First-principles data

compound; space group; functional; result; lab value
O8Se2Sn; P-3; r2SCAN+rVV10; "electron density-of-states effective mass 0.50 m_e; hole DOS mass 10.28 m_e; smallest vertical gap to the next band up among states near the conduction band edge 2.10 eV; effective electron mass m_n* in the direction of lowest mass 0.51 m_e; largest principal value of the conduction-band effective mass tensor 0.52 m_e; magnitude of the exchange splitting of the conduction band edge 0.00 eV"; -
chalcopyrite BeSiN2; I-42d; DFT (r2SCAN); "electron density-of-states effective mass 0.39 m_e; hole DOS mass 4.62 m_e; smallest vertical gap to the next band up among states near the conduction band edge 0.00 eV; effective electron mass m_n* in the direction of lowest mass 0.31 m_e; largest principal value of the conduction-band effective mass tensor 0.54 m_e; magnitude of the exchange splitting of the conduction band edge 0.00 eV"; -
Al2TeO6; P42/mnm; r2SCAN+rVV10; "electron density-of-states effective mass 0.46 m_e; hole DOS mass 1.34 m_e; smallest vertical gap to the next band up among states near the conduction band edge 0.73 eV; effective electron mass m_n* in the direction of lowest mass 0.47 m_e; largest principal value of the conduction-band effective mass tensor 0.48 m_e; magnitude of the exchange splitting of the conduction band edge 0.00 eV"; -
Ca3MoO6 (calcium molybdenum oxide); R-3; r2SCAN+rVV10; "electron density-of-states effective mass 4.85 m_e; hole DOS mass 14.37 m_e; smallest vertical gap to the next band up among states near the conduction band edge 0.09 eV; effective electron mass m_n* in the direction of lowest mass 2.25 m_e; largest principal value of the conduction-band effective mass tensor 2.79 m_e; magnitude of the exchange splitting of the conduction band edge 0.00 eV"; -
Ca23HgSb8(BO3)8; P3; r2SCAN, without spin-orbit coupling, at 300 K; "electron density-of-states effective mass 0.76 m_e; hole DOS mass 3.39 m_e"; -
C3N6Tm2; R-3c; a calculation of effective masses (r2SCAN on HSE06's structure, without spin-orbit coupling); "electron density-of-states effective mass 5.41 m_e; hole DOS mass 10.14 m_e; mean hole effective mass m_h* 2.68 m_e; smallest vertical gap to the next band up among states near the conduction band edge 0.00 eV; effective electron mass m_n* in the direction of lowest mass 1.16 m_e; largest principal value of the conduction-band effective mass tensor 2.58 m_e"; -
Y2AuAlO5 (yttrium gold aluminum oxide); P31m; DFT (r2SCAN); "electron density-of-states effective mass 2.76 m_e; hole DOS mass 7.60 m_e; smallest vertical gap to the next band up among states near the conduction band edge 0.44 eV; effective electron mass m_n* in the direction of lowest mass 0.58 m_e; largest principal value of the conduction-band effective mass tensor 6.63 m_e; magnitude of the exchange splitting of the conduction band edge 0.00 eV"; -
BN; R3m; r2SCAN+rVV10, without spin-orbit coupling, at 300 K; "electron density-of-states effective mass 1.16 m_e; hole DOS mass 1.56 m_e"; -
CSi; P6_3; DFT (r2SCAN); "electron density-of-states effective mass 0.61 m_e; hole DOS mass 1.54 m_e; smallest vertical gap to the next band up among states near the conduction band edge 0.32 eV; effective electron mass m_n* in the direction of lowest mass 0.28 m_e; largest principal value of the conduction-band effective mass tensor 0.46 m_e; magnitude of the exchange splitting of the conduction band edge 0.00 eV"; CSi (alpha, wurtzite, P63mc): electron mass 0.6 m_e (300 K)
ZnBe2S3 (zinc beryllium sulfide); Cc; DFT (r2SCAN); "electron density-of-states effective mass 0.76 m_e; hole DOS mass 1.50 m_e; smallest vertical gap to the next band up among states near the conduction band edge 0.02 eV; effective electron mass m_n* in the direction of lowest mass 0.38 m_e; largest principal value of the conduction-band effective mass tensor 0.78 m_e; magnitude of the exchange splitting of the conduction band edge 0.00 eV"; -
Pb2HfO4 (lead hafnium oxide); P4_2/mbc; a calculation of effective masses (r2SCAN on HSE06's structure, without spin-orbit coupling); "electron density-of-states effective mass 0.60 m_e; hole DOS mass 3.04 m_e; mean hole effective mass m_h* 1.33 m_e; smallest vertical gap to the next band up among states near the conduction band edge 0.66 eV; effective electron mass m_n* in the direction of lowest mass 0.31 m_e; largest principal value of the conduction-band effective mass tensor 0.86 m_e"; -
O6Sc2Te; P321; r2SCAN+rVV10; "electron density-of-states effective mass 0.97 m_e; hole DOS mass 12.03 m_e; smallest vertical gap to the next band up among states near the conduction band edge 0.32 eV; effective electron mass m_n* in the direction of lowest mass 0.82 m_e; largest principal value of the conduction-band effective mass tensor 1.49 m_e; magnitude of the exchange splitting of the conduction band edge 0.00 eV"; -